DFT results

We ran r²SCAN on orthorhombic ordered Cd<sub>0.75</sub>Hg<sub>0.25</sub>S (space group Amm2, No. 38) and found that its ΔE<sub>mix</sub> vs. P42/mnm HgS and P42/mnm CdS is 3.055 meV per atom.

When Br<sub>Se</sub> in trigonal Hf<sub>2</sub>SnS<sub>5</sub>Se (space group P3m1, No. 156) (1 out of 4) is calculated with HSE06+D3(BJ) (remark: doubtful), the net spin magnetisation per cell is 0.500 μ_B and the largest on-site spin moment is 0.070 μ_B.

We ran r²SCAN on As substituting for Se (next to 3 Be and 1 Zn) in Be2HgZnSe4 (space group Cm) (4.17% As) and found that its lattice parameter a is 13.19 Å, its length of lattice vector b is 3.863 Å, its cell length c is 6.778 Å, its average distance from the impurity site to the 4 nearest atoms is 2.288 Å and its atomic volume change ΔΩ/Ω<sub>0</sub> is -0.467 %.

When the (110) surface of TaFe (space group Pm-3m) (8.6 Å film) is calculated with GGA-PBEsol, the work function Φ is 4.52 eV.

When monoclinic GdSbO<sub>4</sub> (space group P2/c, No. 13) is calculated with GGA-PBEsol, the cell volume per atom is 12.8 Å³ per atom.

When the (100) surface of VW4Si3 (space group I4/mcm) (9.6 Å film) is calculated with MS-PBEl (remark: doubtful: it includes the strain energy of another functional's geometry), the surface energy is 3.12 J/m2.

When Sc4SiGe3O14 (space group P1) is calculated with GGA-PBEsol, the enthalpy of formation is -2.79 eV/atom.

When TiHfZrTaSe8 (space group P2/m) is calculated with rVV10, the enthalpy of formation is -1.08 eV/atom.

When monoclinic VB<sub>3</sub> (vanadium boride) (space group C2/m, No. 12) is calculated with r²SCAN, the lattice parameter a is 7.588 Å, the length of lattice vector b is 2.942 Å, the cell length c is 5.890 Å, the calculated density is 4.492 g/cm3, the ⟨d<sub>NN</sub>⟩ is 1.843 Å and the cell angle beta (conventional cell) is 110.3 degrees.

When the (100) surface plane of orthorhombic Cs<sub>3</sub>VO<sub>2</sub>S<sub>2</sub> (space group Imm2, No. 44) (film thickness 9.8 Å) is calculated with HSE, the calculated band gap E<sub>g</sub> is 2.97 eV.

We ran PET-MAD-S 1.6 (machine-learned potential) on tetragonal Ti<sub>2</sub>TaSi<sub>2</sub> (titanium tantalum silicide) (space group P4/mbm, No. 127) and found that its lowest q = 0 optical phonon frequency ν<sub>opt</sub> (minus sign if imaginary) is 96.55 cm^-1.

When the (110) surface of Mo2AsS2 (space group P21/m) (11.2 Å film) is calculated with GGA-PBEsol (remark: doubtful: the cell's symmetry or starting geometry may have kept it from a lower structure), the surface energy is 1.91 J/m2.

We ran OFR2 on the (11-20) surface plane of rhombohedral SrNi<sub>2</sub>Ge (strontium nickel germanide) (space group R-3m, No. 166) (film thickness 4.1 Å) and found that its electronic density of states near the Fermi level (within about 0.2 eV) is 0.468 states/eV per atom.

We ran r²SCAN on a neutral H interstitial in Ba8ZnGa2 (space group P-1) (33-atom cell) and found that its electronic density of states near the Fermi level (within about 0.4 eV) is 0.906 states/eV per atom.

We ran r²SCAN on the (11-20) surface plane of trigonal V<sub>2</sub>SnO<sub>6</sub> (vanadium tin oxide) (space group P-31m, No. 162) (film thickness 4.9 Å) and found that its total magnetic moment per atom is 0.00 Bohr magnetons per atom.

We ran HSE on the (100) surface of YSc2N3 (space group P21/m) (16.9 Å film) and found that its VBM depth below vacuum is 3.38 eV.

We ran GGA-PBEsol on the (11-20) surface of Ti3Ru4Zn (space group R-3m) (8.6 Å film) and found that its surface energy is 2.61 J/m2.

We ran r²SCAN on Ta<sub>Hf</sub> in trigonal Cu<sub>2</sub>HfP<sub>2</sub> (copper hafnium phosphide) (space group P-3m1, No. 164) (1 out of 6) and found that its lattice parameter a is 3.765 Å, its cell length c is 6.132 Å, its average distance from the impurity site to the 6 nearest atoms is 2.612 Å and its atomic volume change ΔΩ/Ω<sub>0</sub> is -0.943 %.

When Cd substituting for Zn (site 2 of 3) in Sr2AuZn4Sn3 (space group C222) (1 in 12) is calculated with HSE, the electronic density of states near the Fermi level (within about 0.4 eV) is 0.273 states/eV per atom.

When the (010) surface of Y6SbTe3S2 (space group C2/m) (6.2 Å film) is calculated with r²SCAN+rVV10, the surface energy is 1.10 J/m2.

We ran GGA-PBEsol on v<sub>Sn</sub><sup>×</sup> (site 3 of 3) in tetragonal La-Ir-Pt-Sn compound La<sub>2</sub>Ir<sub>3</sub>PtSn<sub>4</sub> (space group P-4m2, No. 115) (30-atom supercell, elemental reference states) and found that its defect formation enthalpy ΔH<sub>f</sub> is 2.60 eV.

We ran MGGAC on the (101) surface plane of tetragonal PrZnSbO (space group P4/nmm, No. 129) (film thickness 3.7 Å) and found that its work function Φ is 3.59 eV.

We ran HISS on a nanosheet of ordered In<sub>0.75</sub>Ga<sub>0.25</sub>Te<sub>0.125</sub>Se<sub>0.875</sub> (remark: doubtful) and found that its EA is 3.95 eV.

When v<sub>Br</sub><sup>×</sup> in rhombohedral Ba<sub>2</sub>AuO<sub>2</sub>Br (space group R-3m, No. 166) (24-atom supercell, elemental reference states) is calculated with GGA-PBEsol, the defect formation enthalpy ΔH<sub>f</sub> is 4.21 eV.

When Ca4MnHgO6 (space group C2/m) is calculated with MACE-MPA-0 (machine-learned potential) (remark: doubtful: the cell and its end members may not have kept one structure), the ΔE<sub>mix</sub> vs. Immm Ca<sub>2</sub>HgO<sub>3</sub> and Immm Ca<sub>2</sub>MnO<sub>3</sub> is -0.277 meV per atom.

We ran HSE06+D3 on a 2D sheet of Re₂SSe₃ (space group P1̄, #2) (1-layer) and found that its cleaving energy is 0.32 J/m2.

We ran GGA-PBEsol on the (11-20) surface plane of hexagonal Y-Hf-Pt-Ga compound YHfPt<sub>4</sub>Ga<sub>2</sub> (space group P-6m2, No. 187) (film thickness 8.6 Å) and found that its work function Φ is 4.35 eV.

We ran r²SCAN on v<sub>Mn</sub><sup>×</sup> in tetragonal YCuMnGe<sub>2</sub> (yttrium copper manganese germanide) (space group I-4m2, No. 119) (supercell of 25 atoms) and found that its electronic density of states near the Fermi level (within about 0.4 eV) is 0.379 states/eV per atom, its spin polarization near the Fermi level is -27.54 %, its net spin magnetisation per cell is 15.28 μ_B and its largest on-site spin moment is 3.711 μ_B.

When v<sub>Cr</sub><sup>×</sup> in monoclinic SrAgCrSe<sub>3</sub> (strontium silver chromium selenide) (space group P2<sub>1</sub>/m, No. 11) (24-atom supercell, elemental reference states) is calculated with HSE (remark: doubtful: it includes the strain energy of another functional's geometry), the defect formation enthalpy ΔH<sub>f</sub> is 3.89 eV.

When orthorhombic In<sub>3</sub>AsSSe<sub>2</sub> (space group Pmn2<sub>1</sub>, No. 31) is calculated with r²SCAN+D3(BJ)-ATM (remark: doubtful: it includes the strain energy of another functional's geometry), the enthalpy of formation is -0.60 eV/atom.

We ran r²SCAN on the (110) surface plane of tetragonal Mn-Fe-Ni compound MnFe<sub>3</sub>Ni (space group I4mm, No. 107) (film thickness 7.9 Å) and found that its electronic density of states near the Fermi level (within about 0.2 eV) is 0.695 states/eV per atom, its spin polarization near the Fermi level is -60.33 % and its largest on-site spin moment is 3.981 μ_B.

When the (110) surface plane of tetragonal Ti-Nb-Co compound Ti<sub>5</sub>NbCo<sub>4</sub> (space group P4/mmm, No. 123) (film thickness 4.2 Å) is calculated with optB88-vdW, the electronic density of states near the Fermi level (within about 0.2 eV) is 1.081 states/eV per atom and the largest on-site spin moment is 0.002 μ_B.